Relaxed structures from a DFT study of Os on Hf's site in HfO2 (P21/c)

They can include metastable forms, forms that only their symmetry keeps from distorting, and reference structures, such as a clean host or a free molecule. Many lattices were held, and may come from another functional. Learned potentials proposed many of the starting structures, and made any amorphous part.

A supercell with the defect (47 Hf, 96 O and 1 Os atoms), relaxed in HSE06:
144
Lattice="-4.2489 10.3633 -5.2169 4.2489 10.3633 5.2169 11.0918 -5.1816 -5.2374" pbc="T T T"
Hf 7.722 5.408 -8.943
O 6.169 6.52 -7.95
O 6.66 3.852 -7.771
O 6.653 9.03 -7.724
O 8.479 6.062 -7.056
O 8.485 0.876 -7.05
O 3.37 6.059 -7.034
O 8.484 11.233 -7.047
Hf 5.083 4.968 -6.761
Hf 5.09 10.155 -6.755
Hf 7.304 2.376 -6.331
Hf 2.193 7.558 -6.309
Hf 7.308 7.559 -6.313
O 9.02 -1.707 -6.031
O 3.907 3.468 -6.025
O 9.025 3.465 -6.041
O -1.202 8.642 -6.029
O 9.027 8.645 -6.029
O 3.906 8.656 -6.021
O 5.743 1.257 -5.35
O 10.857 1.256 -5.356
O 10.854 11.631 -5.361
O 10.821 -3.941 -5.342
O 0.624 6.438 -5.337
O 5.743 6.44 -5.342
O 10.854 6.437 -5.348
O 0.624 11.619 -5.341
O 5.75 11.625 -5.344
O 6.223 3.927 -5.132
O 1.103 9.108 -5.108
O 6.219 9.108 -5.112
O 8.05 1.718 -4.445
O 2.937 6.896 -4.429
O 8.06 6.895 -4.432
O -2.19 12.081 -4.424
O 2.941 12.068 -4.436
O 8.059 12.093 -4.439
Hf 9.762 -2.381 -4.151
Hf 9.761 2.806 -4.152
Hf 9.75 13.201 -4.185
Hf 4.652 2.806 -4.148
Hf -0.469 7.993 -4.14
Hf 4.651 7.989 -4.143
Hf 9.775 7.987 -4.149
Hf -0.47 13.171 -4.146
Hf 4.654 13.164 -4.145
Hf 6.88 0.215 -3.711
Hf 11.985 0.213 -3.711
Hf 1.758 5.398 -3.7
Hf 6.873 5.399 -3.706
Hf 11.995 5.381 -3.686
Hf 1.758 10.58 -3.697
Hf 6.879 10.585 -3.708
Hf 11.98 10.59 -3.713
Hf 6.87 15.76 -3.704
O 8.594 -0.87 -3.42
O 3.474 4.309 -3.414
O 8.589 4.307 -3.422
O -1.648 9.498 -3.423
O 3.463 9.473 -3.395
O 8.593 9.492 -3.428
O 3.472 14.661 -3.409
O 8.576 14.672 -3.406
O 5.312 1.332 -2.738
O 10.427 1.339 -2.744
O 0.192 6.512 -2.73
O 5.31 6.517 -2.73
O 10.475 6.507 -2.731
O 0.192 11.697 -2.728
O 5.307 11.695 -2.729
O 10.421 11.704 -2.746
O 5.306 16.877 -2.732
O 5.787 -1.335 -2.509
O 0.665 3.827 -2.501
O 5.785 3.848 -2.509
O 10.891 3.85 -2.509
O 0.661 9.029 -2.494
O 5.783 9.032 -2.502
O 10.901 9.023 -2.511
O 0.67 14.208 -2.498
O 5.782 14.209 -2.5
O 2.516 0.883 -1.826
O 7.624 0.881 -1.83
O 12.802 6.031 -1.795
O 2.506 6.068 -1.817
O 7.625 6.062 -1.827
O 2.508 11.247 -1.821
O 7.62 11.239 -1.826
O 2.501 16.417 -1.814
Hf 4.22 -0.217 -1.538
Hf -0.893 4.964 -1.529
Hf 4.21 4.958 -1.532
Hf 9.329 4.96 -1.532
Hf 4.219 10.148 -1.527
Hf 9.339 10.147 -1.545
Hf -0.903 10.154 -1.53
Hf -0.896 15.328 -1.524
Hf 4.216 15.325 -1.528
Hf 1.302 2.343 -1.084
Hf 6.44 2.371 -1.097
Hf 11.584 2.399 -1.107
Hf 11.581 7.545 -1.093
Hf 1.325 7.559 -1.08
Hf 6.443 7.557 -1.093
Hf 1.324 12.733 -1.084
Hf 6.444 12.738 -1.088
Hf 1.32 17.928 -1.101
O 3.027 3.464 -0.804
O 8.149 3.469 -0.806
O 13.265 3.498 -0.808
O 8.158 8.647 -0.813
O 3.018 8.684 -0.755
O 3.035 13.826 -0.79
O 4.872 6.438 -0.119
O 9.989 6.437 -0.133
O 4.874 11.618 -0.107
O 0.21 19.53 0.003
O 0.236 3.917 0.115
O 5.348 3.922 0.105
O 10.456 3.927 0.106
O 0.247 9.109 0.13
O 5.354 9.1 0.111
O 10.475 9.103 0.094
O 0.241 14.292 0.117
O 5.347 14.286 0.11
O 2.073 6.897 0.799
O 7.188 6.892 0.788
O 12.285 6.911 0.794
O 2.079 12.05 0.802
O 7.186 12.083 0.79
O 2.049 17.288 0.797
Hf 3.795 7.976 1.089
Hf 8.906 7.987 1.067
Hf 3.777 13.165 1.086
Hf 6.014 5.391 1.519
Hf 6.007 10.576 1.527
O 2.611 4.307 1.81
O 7.724 9.485 1.796
O 2.605 14.673 1.805
O 2.62 9.448 1.923
O 4.449 6.519 2.49
O 4.412 11.67 2.524
O 4.938 9.051 2.71
Os 3.393 10.149 3.644
